First-principles data

MgRhAu (space group Cm)
functional: r²SCAN
ρλ along the worst axis: 14.3 ×10⁻¹⁶ Ω m²